formula & symmetry & system & functional & remark & density of states within about 0.2 eV of the Fermi level [states/eV per atom] \\
\hline
orthorhombic TiV3 & No. 63 & (010) surface, t_film = 8.6 Å & DFT (r2SCAN) & - & 1.436 \\
CaPt2Y & - & (110)-oriented film, ~10 Å thick, indexed on the ordered crystal's axes, outermost Ca replaced by Cd & HISS & doubtful & 0.386 \\